Simulation summary

Rh(acac)3(ads) → Rh(acac)2(ads) + acac(ads) on C2H5-precovered Rh(111) (3.2 C2H5/nm²), 1.57 nm² cell, acac: acetylacetonate by optB88-vdW//rev-vdW-DF2 (remark: the same calculation in rev-vdW-DF2 missed its lab check on clean surfaces' barriers; DFT didn't follow the whole path) -> activation barrier relative to the adsorbed reactant 1.54 eV